{"compound": "unsupported (11-20) nanosheet of 10 cation layers taken from the wurtzite polymorph of ZnO (P6_3mc)", "system": "surface loading of 3 H2O for every 29 Å² of each face", "method": "r2SCAN+rVV10", "remark": "not checked against measurements", "surface stress along the cell's 5.20 Å edge (positive if tensile) [N/m]": -1.09, "surface stress perpendicular to the cell's 5.20 Å edge (positive if tensile) [N/m]": 0.35, "magnitude of the shear surface stress along the cell's 5.20 Å edge [N/m]": 0.00}
{"compound": "isolated slab with 8 metal-atom layers built from bulk P42/nmc ZrO2 in the (100) orientation", "system": "clean (1×2) slab, indexed to a 3.6 Å × 3.6 Å × 5.2 Å cell", "method": "r2SCAN+rVV10", "remark": "not checked against measurements; it may have no barrier to the lower form; only metastable", "surface stress along the cell's 5.20 Å edge (positive if tensile) [N/m]": 0.19, "surface stress perpendicular to the cell's 5.20 Å edge (positive if tensile) [N/m]": 7.81, "magnitude of the shear surface stress along the cell's 5.20 Å edge [N/m]": 0.09}